Computed values

r2SCAN gives Pu2P3N7 (space group P21212) an elastic modulus c$_{44}$ of 101 GPa, an elastic modulus c$_{55}$ of 84.0 GPa and an elastic modulus c$_{66}$ of 131 GPa.

r2SCAN gives Sr$_{2}$Pt$_{4}$GaSn$_{3}$ (space group P$\bar{4}$m2) a shortest Pt–Ga distance of 2.64 angstrom, a shortest Pt–Sn distance of 2.64 angstrom and a shortest Sr–Sn distance of 3.49 angstrom.

r2SCAN+U predicts that LiCr$_{2}$P$_{3}$O$_{10}$ (space group P2$_{1}$/m) has a shortest P–O distance of 1.50 angstrom, a shortest Li–O distance of 1.93 angstrom and a shortest Cr–O distance of 2.01 angstrom.

r2SCAN predicts that Fe$_{2}$Pd$_{3}$Au (space group P4/mmm) has a slope of ln(magnetic moment) vs. ln(volume) of 0.31 and an inverse volume compressibility of 172 GPa.

r2SCAN+U gives Mg2Fe7O12 (space group C2/c) an average electron effective mass of 8.30 m₀.

r2SCAN+rVV10 gives K$_{2}$SrPbBr$_{6}$ (space group P2$_{1}$/c) a shortest Pb–Br distance of 3.01 angstrom, a shortest Sr–Br distance of 3.02 angstrom and a shortest K–Br distance of 3.25 angstrom.

r2SCAN+rVV10 predicts that CsAgH$_{2}$I$_{4}$ (space group I222) has a hole effective mass along [100] of 0.72 m₀, a hole mass along the b-axis of 1.7 m₀ and a c-axis hole effective mass of 9.7 m₀.

r2SCAN gives PdAu$_{2}$Zn$_{7}$ (space group P3m1) a shortest Pd–Zn distance of 2.48 angstrom, a d$_{NN}$(Zn–Zn) of 2.48 angstrom and a shortest Au–Zn distance of 2.54 angstrom.

r2SCAN predicts that Hf$_{3}$Zr$_{3}$RhBi$_{2}$ (space group P$\bar{6}$2m) has an elastic modulus c$_{11}$ of 200 GPa, an elastic modulus c$_{12}$ of 91.1 GPa, an elastic modulus c$_{13}$ of 77.7 GPa, an elastic modulus c$_{33}$ of 182 GPa and an elastic modulus c$_{44}$ of 80.0 GPa.

r2SCAN predicts that Sr6Ga5 (space group Immm) has an average atomic basin volume of strontium from Bader analysis of 23.1 Å^3 and an average atomic basin volume of gallium from Bader analysis of 42.8 Å^3.

r2SCAN predicts that AuPb$_{3}$ (space group I$\bar{4}$2m) has a width of the hyperbolic frequency range of 0.00 eV and an interband ε$_{2}$ averaged over 800–2500 nm of 84.

r2SCAN+U gives PdCrF6 (space group R-3) a bulk modulus of 51 GPa.

HSE06 predicts that CsNiGaF$_{6}$ (space group P312) has a calculated lowest direct bandgap of 6.56 eV.

r2SCAN + spin-orbit coupling predicts that AcAlMoO6 (space group P312) has a spin-orbit-induced spin splitting in the valence band of 87 meV, a k-linear spin-splitting coefficient of the valence band of 0.43 eV Å and a spin-orbit-induced spin splitting in the conduction band of 0.00 meV.

r2SCAN predicts that dolomite-type MgCd(CO$_{3}$)$_{2}$ has a formation energy per atom of -1.87 eV atom⁻¹.

r2SCAN+rVV10 predicts that C$_{20}$H$_{14}$CdN$_{16}$S$_{2}$ (space group P$\bar{1}$) has a 4d orbital population per Cd atom (occupied states) of 10, a VBM-referenced center of mass of the occupied Cd 4d partial DOS of -6.51 eV, a 2p orbital population per C atom (occupied states) of 2.5, a VBM-referenced center of mass of the occupied C 2p partial DOS of -5.42 eV, a 2p orbital population per N atom (occupied states) of 3.4 and a VBM-referenced center of mass of the occupied N 2p partial DOS of -4.41 eV.